Simulation summary

compound  symmetry  case  theory  remark  result  experiment
Cu  Fm-3m  +0.8% uniaxial strain along [110]  DFT (LDA)  -  average DOS within approximately ±0.2 eV of the Fermi level 0.299 states/eV per atom; Fermi-surface average of v_F 10.86 10⁵ m/s  -
TaWCo6  P4/mmm  (001) plane strained biaxially by -2.4%  DFT-PBEsol  -  average DOS within approximately ±0.2 eV of the Fermi level 0.953 states/eV per atom; total energy per atom referenced to zero strain 20.90 meV per atom; half-trace of the in-plane stress tensor (compression negative) -12.59 GPa  -
TiSnSe4  -  sheet, -0.75% biaxial strain in its plane  DFT-PBE  -  average DOS within approximately ±0.2 eV of the Fermi level 0.214 states/eV per atom; total energy per atom referenced to zero strain 1.153 meV per atom; average in-plane stress (tensile positive) -0.565 N/m  -
CdMnO2  R-3m  +1.2% biaxial strain in the (0001) plane  DFT-PBEsol  doubtful  average DOS within approximately ±0.2 eV of the Fermi level 0.154 states/eV per atom; spin polarization near the Fermi level 84.94 %  -
PdAu  R-3m  (10-10) plane strained biaxially by +1.5%  revPBE  -  average DOS within approximately ±0.2 eV of the Fermi level 0.631 states/eV per atom; Fermi-surface average of v_F 5.262 10⁵ m/s  -
Au4N3Br2Cl  C2  +3% uniaxial strain along [100], other dimensions held  DFT-r2SCAN  doubtful  average DOS within approximately ±0.2 eV of the Fermi level 0.187 states/eV per atom  -
Pt3Cd3Pb2  Pmm2  keeping the Pt3Cd3Sn2 lattice  DFT-PBE  doubtful  average DOS within approximately ±0.2 eV of the Fermi level 0.390 states/eV per atom  -
Ni  Fm-3m  -  DFT-PBE  -  average DOS within approximately ±0.2 eV of the Fermi level 1.706 states/eV per atom; Fermi-surface average of v_F 2.814 10⁵ m/s; spin polarization near the Fermi level -79.73 %; Hill-averaged shear modulus G_H 96.75 GPa; isotropic Young's modulus in the Voigt–Reuss–Hill (VRH) scheme 250.1 GPa; C11 281.0 GPa  shear modulus = 78 GPa (fcc), Young's modulus = 210 GPa (fcc), C11 = 247 GPa (cubic, single crystal, 298 K)